Simulation summary

1. RbLiPbCl6 [P312], (11-20) surface, film 13.2 angstroms in thickness: r²SCAN specific surface energy 0.24 J m⁻²